Simulation summary

| crystal | space group | case | theory | remark | result |
|---|---|---|---|---|---|
| amorphous SiO₂ with 4.1 OH/nm² | - | reaction [C2F3O2]* + Hf(NMe2)4 → NMe2* + [C2F3O2]Hf(NMe2)3 (Hf(NMe2)4 = tetrakis(dimethylamido)hafnium) at a full inhibitor layer of CF3COOH (bound by CF3COOH + OH* → C2O2F3* + H2O; 3.4 per nm²), cell footprint 1.45 nm², gas pressure set to 10 Pa | transition-state theory on r²SCAN+rVV10 | not checked against measurements; a higher saddle may lie on the way; from a constrained structure, not a true saddle; one patch of a glass that a learned potential made; the by-product is still bonded; the separated products may be too high; the slab has a lower form; with estimated vibrations | log10(net TOF / s⁻¹) at 150 °C, without competing reactions 1.4; log10(net TOF / s⁻¹) at 250 °C, without competing reactions 0.1; log10(net TOF / s⁻¹) at 350 °C, without competing reactions -0.8 |
| the gas-phase addition RuOF4 + NH3 → Ru(NH2)(OH)F4 | - | - | ωB97M-V//ωB97X-D3(BJ) | spin-contaminated | triplet-path quantum tunneling correction factor (Eckart method, highest TS, T = 100 °C) 32; triplet-path quantum tunneling correction factor (Eckart method, highest TS, T = 200 °C) 5.8; triplet-path quantum tunneling correction factor (Eckart method, highest TS, T = 300 °C) 3; triplet-path quantum tunneling correction factor (Eckart method, highest TS, T = 400 °C) 2.2 |
| gaseous As(OMe)3 | - | name: trimethoxyarsine | ωB97X-D3(BJ) | - | center-to-ligand d_min(As–O) 1.755 Å; maximum As–O distance (central atom to ligand) 1.787 Å; O-As-O bond angle (min.) 94 deg; largest oxygen–arsenic–oxygen bond angle 101 deg |
| wurtzite InN | P63mc | F on N's site | HSE06 | a further charge may be stable; this method missed its lab check | maximum stable charge state 2 e; lowest thermodynamically stable charge state 0.00 e |